{"compound": "Ir1 Li2 O6 Re1", "space_group": "#148", "system": "(112̄0)-oriented surface, 10.3 Å thick layer", "method": "PBE", "surface energy [J/m2]": 1.16}
{"compound": "ordered Hf₀.₅Zr₀.₅O₂", "space_group": "#88", "method": "SevenNet-0 (machine-learned potential)", "volume per atom [Å³ per atom]": 11.5}
{"compound": "As1 In3 P1 Sb1", "space_group": "#6", "method": "PBE", "length of lattice vector a [Å]": 7.672, "lattice constant b [Å]": 4.425, "c lattice constant [Å]": 10.86}
{"compound": "Mg2 S3 Se3 Sn1 Zn3", "space_group": "#157", "method": "PBE", "volume per atom [Å³ per atom]": 24.7}
{"compound": "Si8 Ta1 W3", "space_group": "#47", "system": "neutral silicon-site vacancy (V_Si) (next to 5 Si, 2 Ta and 3 W), cell size N_atoms = 24", "method": "PBE", "average outward displacement of the defect's nearest neighbors [Å]": -0.017, "maximum host-atom displacement Δr_max [Å]": 0.102}
{"compound": "Bi1 Br1 O2 Sr1", "space_group": "#63", "system": "(100)-oriented surface, 5.9 Å thick layer", "method": "HSE06", "calculated VBM–CBM gap [eV]": 3.57}
{"compound": "cubic silicon diphosphide", "method": "optB86b-vdW", "near-Fermi-level density of states (DOS, window half-width ≈ 0.4 eV) [states/eV per atom]": 0.132}
{"compound": "Ba1 F1 N1 Sr1", "space_group": "#160", "method": "PBE", "effective mass of electrons [m_0]": 0.33}